DFT results

Hf1 Si2 Ti1, (100)-oriented slab, slab thickness of about 7 Å, surface indexed in the ordered cell by PBEsol -> computed E_gap 0.0 eV
HfTa7C5 (R3m) by PBE (remark: doubtful: it includes the strain energy of another functional's geometry) -> mixing enthalpy with respect to R-3m Hf8C5 and R-3m Ta8C5 -9.373 meV atom⁻¹
Hf1 Ru2 Sb2 Zr1(11-20) surface (R3m, #160), 8.8-Å-thick slab by PBE (remark: doubtful: it includes the strain energy of another functional's geometry) -> surface energy σ 1.5 J/m^2
MgZnSe2 (P3m1), (11-20) surface, 8.3 Å film by r2SCAN+D4 -> ionization potential 6.3 eV
Au1 Y1 Zn4 (P6/mmm, #191) by r2SCAN -> electronic density of states near the Fermi level (within about 0.4 eV) 0.359 states/eV per atom
Cd4 S1 Se1 Te4 Zn2 (C2, #5) by PBE+D3+U -> electron effective mass m* 0.09 mₑ
BSbO4 (I-4), neutral Li interstitial, 24-atom cell by LDA -> computed max. energy gap near EF 1.576 eV, computed energy of the lowest unoccupied state relative to the highest occupied state 0.000 eV
As3 O12 Pb2 Sb1 (P312, #149) by r2SCAN -> hole effective mass (harmonic mean over directions) 0.634 mₑ
C3 Ge1 Si3 Sn1 (P3m1, #156) by PET-OMat-S (machine-learned potential) (remark: without LO-TO splitting) -> maximum zone-center phonon frequency (no LO-TO splitting) 787 1/cm
S2 Se2 Sn1 Zr1 (Pm, #6) by r2SCAN+D3(BJ) -> formation enthalpy -1.0 eV/atom
CaMgTe2 (P3m1) by PET-OMAD-S (machine-learned potential) -> softest optical mode frequency at q = 0 (negative if unstable) 26.46 1/cm
As4 Fe1 Li4 Mn3 O16 (Pm, #6) by PBE (remark: not the ground state) -> average nearest-neighbor distance around Mn (CN = 6) 2.218 Å, average nearest-neighbor distance around Fe (CN = 6) 2.182 Å
Y3Sc2InN6 (P2/m) by r2SCAN -> cell volume per atom 13 Å^3/atom
Al1 As1 In1 P1 (R3m, #160), Vac_Al (q = 0), 28-atom cell, chemical potentials of the pure elements by MACE-MPA-0+D3(BJ) (machine-learned potential) -> E_f 2.9 eV
TaWTe4 (Cm), sheet, 2 layers by r2SCAN -> electronic density of states near the Fermi level (within about 0.2 eV) 0.468 states/eV per atom
layered hexagonal AlN(10-10) surface, 11.4-Å-thick slab by PET-OMat-S+D3(BJ) (machine-learned potential) -> surface energy σ 2.3 J/m^2
3C-SiC(110) surface (F-43m, #216), 6.2 Å film with H-terminated surfaces by PBE -> EA 2.7 eV
Al2 Nb1 O8 Ta1 (Pnc2, #30), W_Ta, 1/4 substitution by r2SCAN+D3(BJ) -> computed max. energy gap near EF 2.677 eV, computed energy of the lowest unoccupied state relative to the highest occupied state 0.234 eV
MgF2, (100) film, about 9 Å thick, with H for the outermost F by HSE06@PBE -> ionization potential 7.4 eV
InGaAsSb (R3m), neutral In vacancy, 28-atom cell by PBE -> computed energy of the lowest unoccupied state relative to the highest occupied state 0.000 eV
Al4 As4 Ga1 P1 (R3m, #160), Vac_As (q = 0) (site 2 of 4), 40-atom cell, chemical potentials of the pure elements by PBE (remark: doubtful) -> E_f 3.0 eV
SnSb2Te4 (R-3m), sheet, 1 layer by rev-vdW-DF2 -> ionization potential 5.1 eV
Bi1 Sb1 Se1 Te2 (R3m, #160) by LDA -> elastic constant C44 39.57 GPa, Poisson's ratio (Voigt–Reuss–Hill average) 0.248
Sn3PtS3Se3Te2 (Pm) by PBE -> electronic density of states near the Fermi level (within about 0.4 eV) 0.177 states/eV per atom
Co1 Ni2 Si6(100) surface (Immm, #71), 5.7-Å-thick slab by PBE -> E_vac − EF 4.9 eV
Cd1 S1 Se4 Zn4(100) surface (Imm2, #44), 6.0-Å-thick slab by PBEsol -> EA 3.8 eV
In1 N2 Sc1(110) surface (P4/mmm, #123), 9.1-Å-thick slab by PBE (remark: doubtful: it includes the strain energy of another functional's geometry) -> surface energy σ 0.9 J/m^2
MnP-type NiSi(001) surface, 11.2-Å-thick slab by PBEsol -> E_vac − EF 4.5 eV; vs observed: NiSi (Pnma): work function = 4.84 eV
ω-Ti(0001) surface, 14.9-Å-thick slab by r2SCAN -> computed E_gap 0.0 eV; vs observed: bulk Ti (hexagonal): band gap = 0 eV (a metal, no gap)
rhombohedral Bi (R-3m), (0001) surface, 3.9 Å film by LDA -> ionization potential 5.0 eV
C1 Si1 Tl2 Y6 (Fm-3m, #225) by PBEsol (remark: doubtful) -> Voigt–Reuss–Hill shear modulus 46.92 GPa, VRH Young's modulus 113.8 GPa, Poisson's ratio (Voigt–Reuss–Hill average) 0.213, aggregate compressional wave velocity VP 4.540 km s⁻¹, polycrystalline shear wave velocity 2.741 km s⁻¹, Debye temperature derived from elastic moduli 304.1 K
Ca1 Sb2, (010)-oriented slab, roughly 9 angstroms thick by r2SCAN (remark: doubtful) -> electronic density of states near the Fermi level (within about 0.2 eV) 0.463 states/eV per atom